Simulation summary

According to r2SCAN meta-GGA, diffusion of the pair of substitutional O and a vacancy on N sites along the Σ7 (21-30) twin boundary in WC-type TaN (remark: not checked against measurements) has a defect formation energy at the boundary minus that of the same defect in bulk TaN of -4.38 eV.